DFT results

CdGeTeO₆ in P312, no. 149
functional: DD-RSH-CAM
theoretical Eg^dir: 5.978 eV

ordered Ba₀.₅Sr₀.₅O₂ in Cmmm, no. 65, under biaxial strain of +0.5% in the (100) plane
functional: BEEF-vdW
theoretical Eg^dir: 3.014 eV

zinc-blende aluminum phosphide in F-43m, no. 216, +2% uniaxial deformation along [110]
functional: AM05
theoretical Eg^dir: 3.054 eV
lab value: unstrained AlP (zincblende, F-43m): smallest direct gap 3.62 eV (298 K)

Sc4GeO8 in C2/m
functional: TASK
theoretical Eg^dir: 4.933 eV